## dissociation of adsorbed SiCl$_{2}$I$_{2}$ into adsorbed SiClI$_{2}$ and an adsorbed Cl atom on Si-terminated IrSi(011) (axes b < a < c)
RPBE//rev-vdW-DF2 results
remark: only an estimate, as no saddle converged; the reactant is unbound in this method, so this means little
activation energy from the adsorbed reactant: 0.78 eV

## CH$_{3}$OH(a) → CH$_{3}$O(a) + H(a) on the Si-terminated (111) face of TiSi$_{2}$, Strukturbericht C54
RPBE//rev-vdW-DF2 results
activation energy from the adsorbed reactant: 0.45 eV
energy of the activated complex relative to the reactant in the gas phase: 0.54 eV

## formation of cyclo[CH$_{2}$CH$_{2}$CH$_{2}$CH$_{2}$CHCH]* and H* from cyclo[CH$_{2}$CH$_{2}$CH$_{2}$CH$_{2}$CH$_{2}$CH]* on the Ir(111) facet
RPBE//rev-vdW-DF2 results
activation energy from the adsorbed reactant: 0.53 eV

## the reaction AlHF* → AlF* + H* on Al-terminated Al3Ti(110)
optB88-vdW//rev-vdW-DF2 results
remark: the same calculation in rev-vdW-DF2 missed its lab check
activation energy from the adsorbed reactant: 0.47 eV

## the reaction RuCl(CO)3* → RuCl(CO)2* + CO* on Ru/Si-terminated CsCl-type RuSi(110)
r2SCAN+rVV10//rev-vdW-DF2 results
remark: the same calculation in rev-vdW-DF2 missed its lab check; the saddle has no imaginary mode on a rigid slab
activation energy from the adsorbed reactant: 0.28 eV

## reaction cyclo[CCHCHCHCHCHCHCH]* → CHCHCHCHCCHCHCH* on Al-terminated θ-CuAl2(001)
rev-vdW-DF2 results
remark: this method missed its lab check; the surface itself rearranges
activation energy from the adsorbed reactant: 1.28 eV

## the reaction Mo(HN(CH3)2)(N(CH3)2)(NH2)* → Mo(N(CH3)2)(NH2)* + HN(CH3)2* on Mo/N-terminated β-Mo2N(001)
r2SCAN+rVV10//rev-vdW-DF2 results
remark: the same calculation in rev-vdW-DF2 missed its lab check; only an estimate, as no saddle converged
activation energy from the adsorbed reactant: 0.85 eV

## dissociation of adsorbed CH$_{3}$CHNHCH$_{3}$ into adsorbed CH$_{3}$CNHCH$_{3}$ and H on Ru(10$\bar{1}$5)
optB88-vdW//rev-vdW-DF2 results
remark: the same calculation in rev-vdW-DF2 missed its lab check
activation energy from the adsorbed reactant: 0.63 eV

## the reaction Al(C2H5)2(acac)* → Al(C2H5)(acac)* + C2H5* on Al/Ni-terminated NiAl(110), acac: acetylacetonate
rev-vdW-DF2 results
remark: this method missed its lab check
activation energy from the adsorbed reactant: 0.80 eV
energy of the activated complex relative to the reactant in the gas phase: -0.27 eV

## dissociation of adsorbed CCHCHCO into adsorbed CCHCHC and O on Rh(111)
RPBE//rev-vdW-DF2 results
activation energy from the adsorbed reactant: 1.71 eV

## the reaction CH3CH2CHC* → CH3CHCHC* + H* on W(110)
r2SCAN+rVV10//rev-vdW-DF2 results
remark: the same calculation in rev-vdW-DF2 missed its lab check
activation energy from the adsorbed reactant: 0.30 eV

## splitting of surface-bound CH$_{3}$OH into surface-bound CH$_{3}$O and H on the molybdenum (110) surface already carrying 2.3 cyclopentadienyl ligands per square nanometer, cell cross-section 1.75 nm^2
RPBE//rev-vdW-DF2 results
remark: the barrier may be too high, as the path starts above the reactants' lowest state; the reactant is unbound in this method, so this means little
activation energy from the adsorbed reactant: 0.44 eV